| Crystal | Space group | Functional | ρλ along the worst axis [×10⁻¹⁶ Ω m²] |
|---|---|---|---|
| AlPd$_6$Sc | P4/mmm, No. 123 | DFT (r2SCAN) | 12.8 |